Simulation summary

CH3N adsorbed on (10-11)-oriented ε-TaN terminated by nitrogen atoms; rev-vdW-DF2; net Bader charge on the adsorbate: -0.97 e; work function change on adsorption (one adsorbate per 1.12 nm²): -0.17 eV; highest harmonic wavenumber of the adsorbate: 2964 cm-1
adsorbed AlCl on the Al/Sc-terminated (111) surface of Al3Sc, 1.16 nm² cell; r²SCAN+rVV10//rev-vdW-DF2 (remark: not checked against measurements); mean adsorption energy per adsorbate (negative if bound) (0.9 per nm²): -2.52 eV; mean adsorption energy per adsorbate (negative if bound) (10.3 per nm²): -2.42 eV
free-standing cubic (P-43m) HfO2(111) slab with 5 cation layers, at -6% biaxial strain, bare, held to its symmetry; r²SCAN+rVV10 (remark: not checked against measurements; keeps its phase only while its symmetry is held); mean bond length in cation layer 1 (counted from the polarization's positive face): 2.127 Å; mean bond length in cation layer 2 (counted from the polarization's positive face): 2.125 Å; mean bond length in cation layer 3 (counted from the polarization's positive face): 2.127 Å; mean bond length in cation layer 4 (counted from the polarization's positive face): 2.126 Å; mean bond length in cation layer 5 (counted from the polarization's positive face): 2.142 Å
perovskite-structured CaZrO3, (001) film at +3% biaxial strain, space group Cc, pseudocubic axes a ≤ b; DFT-LDA (remark: the same calculation in PBEsol on the r2SCAN+rVV10 structure missed its lab check); optical permittivity along a: 4.54; optical permittivity along b: 4.54; optical permittivity along c: 4.52